formula & space group & experiment & functional & static dielectric constant \\
\hline
Ba3 O4 Zn1 & R3̄c, no. 167 & - & r2SCAN & 23.0 \\
MoSBr & F-43m & - & r2SCAN & 8.2 \\
Ca5 Mn1 Se6 & C2/m, no. 12 & - & r2SCAN+rVV10 and HSE06 & 13.7 \\
Mo2 N7 Sr5 & P1̄, no. 2 & - & r2SCAN & 14.4 \\
Mg1 O12 Ru2 Sr6 & C2/m, no. 12 & - & r2SCAN and HSE06 & 18.8 \\
Gd3 La5 O12 & P1, no. 1 & - & r2SCAN and HSE06 & 16.4 \\
alpha-quartz silicon(IV) oxide & P3₂21, no. 154 & static permittivity 4.34 (quartz) & r2SCAN & 4.5 \\
Cl1 H2 O2 Sm1 & Pnma, no. 62 & - & r2SCAN & 10.1 \\
Ti₂O(PO₄)₂·2H₂O & P1̄, no. 2 & - & r2SCAN & 11.6 \\
ordered AgAlTe₀.₅S₁.₅ & C2, no. 5 & - & r2SCAN & 8.4 \\
pyrochlore Lu2Ge2O7 & Fd-3m & - & r2SCAN & 18.3 \\
NaCHN₄·H₂O & Pmma, no. 51 & - & r2SCAN and r2SCAN+rVV10 & 3.9 \\
Al4 O7 Zn1 & C2/c, no. 15 & - & r2SCAN & 17.1 \\
Ba1 P2 Sr1 Zn1 & Cmc2₁, no. 36 & - & r2SCAN and r2SCAN+rVV10 & 17.3 \\
Cd1 Cl2 Cs2 O6 V2 & Cm, no. 8 & - & r2SCAN & 9.7 \\
Ag1 F4 Na2 & P2₁/c, no. 14 & - & r2SCAN and HSE06 & 5.4 \\
yttrium oxide nitrate hydroxide & P2₁, no. 4 & - & r2SCAN & 8.4 \\
Ag1 As2 Mn1 O7 & C2, no. 5 & - & r2SCAN+U and HSE06 & 10.9 \\
γ-cupric molybdate & - & - & r2SCAN and HSE06 & 11.5 \\
Al1 Bi1 Br6 & P1̄, no. 2 & - & r2SCAN and r2SCAN+rVV10 & 8.4 \\
Bi2 Mg1 Te4 & R3̄m, no. 166 & - & r2SCAN and r2SCAN+rVV10 & 48.5 \\
Ba2 Bi1 P1 Zn1 & P2₁/m, no. 11 & - & r2SCAN and r2SCAN+rVV10 & 19.1 \\
VP2S6 & P1 & - & r2SCAN+rVV10 and HSE06 & 16.0 \\
Eu1 H4 Mg1 & Cmc2₁, no. 36 & - & r2SCAN and HSE06 & 12.0 \\